{"formula": "AgAuS", "sg": "P21/m", "case": "As substituting for S, 1 in 12", "xc": "r2SCAN+D3(BJ)", "substitution energy [eV]": 1.18}